Computed values

| Compound | Method | d(Ti_ads–N_surf), shortest [Å] | Shortest Ti-Ti bond length at the adsorbate/surface interface [Å] | d(O_ads–Ti_surf), shortest [Å] | d(N_ads–Ti_surf), shortest [Å] | C–C bond distance in the adsorbate [Å] | Length of the longest Ti-O bond within the adsorbed species [Å] |
|---|---|---|---|---|---|---|---|
| Ti(CH3CH(CH3)O)3N adsorbed on N/Ti-terminated TiN(100) | rev-vdW-DF2 | 1.93 | 2.75 | 2.01 | 1.81 | 1.53 | 2.15 |